DFT results

We ran r2SCAN on a $\mathrm{N_{B}}$ center in Pd$_2$B (No. 58) (1 in 8) and found that its unit cell dimension a is 4.625 Å, its b-axis length is 5.223 Å, its cell length c is 3.155 Å, its average distance from the impurity site to the 6 nearest atoms is 2.118 Å and its lattice volume change on a per-atom basis is 0.079 %.
When hexagonal VWS4 (#187) is calculated with rev-vdW-DF2, the unit cell dimension a is 3.166 Å and the cell length c is 12.10 Å.
We ran rVV10 on Hf$_2$TiV$_2$Se$_{10}$ (No. 164) and found that its unit cell dimension a is 3.642 Å and its cell length c is 30.23 Å.
When CaY$_2$HfP$_4$ (No. 10) is calculated with r2SCAN, the unit cell dimension a is 6.792 Å, the b-axis length is 3.940 Å and the cell length c is 6.877 Å.
When Ni$_2$CuAl$_4$ (No. 12) is calculated with PBEsol, the unit cell dimension a is 4.108 Å, the b-axis length is 4.109 Å, the cell length c is 21.63 Å and the lattice parameter β (conventional cell) is 95.21 degrees.
When Fe$_8$Al$_3$ (No. 166) is calculated with PBEsol, the unit cell dimension a is 4.016 Å, the cell length c is 27.16 Å, the crystal density is 6.930 g/cc, the nearest-neighbor distance averaged over all atoms is 2.415 Å and the shortest nearest-neighbor distance is 2.391 Å.
When Sc$_2$AsSb (No. 194) is calculated with r2SCAN, the unit cell dimension a is 3.996 Å and the cell length c is 13.31 Å.
When BaCaIr$_2$N$_2$ (No. 115) is calculated with r2SCAN, the unit cell dimension a is 3.752 Å and the cell length c is 7.892 Å.
We ran r2SCAN on Rh$_6$CuAl$_5$ (No. 12) and found that its unit cell dimension a is 4.197 Å, its b-axis length is 12.60 Å and its cell length c is 5.942 Å.
We ran r2SCAN on Ni$_8$In (No. 139) and found that its unit cell dimension a is 7.599 Å, its cell length c is 3.578 Å, its crystal density is 9.394 g/cc, its nearest-neighbor distance averaged over all atoms is 2.427 Å and its shortest nearest-neighbor distance is 2.404 Å.
We ran r2SCAN on a $\mathrm{Ir_{Fe}}$ center in ε-FeSi (No. 198) (1 in 16) and found that its unit cell dimension a is 4.460 Å and its average distance from the impurity site to the 13 nearest atoms is 2.613 Å.
We ran r2SCAN on a $\mathrm{Zr_{Ta}}$ center (site 1 of 3) in Ta$_7$Nb (No. 139) (3.57% Zr) and found that its unit cell dimension a is 4.686 Å, its cell length c is 13.25 Å, its average distance from the impurity site to the 8 nearest atoms is 2.921 Å and its lattice volume change on a per-atom basis is 0.851 %.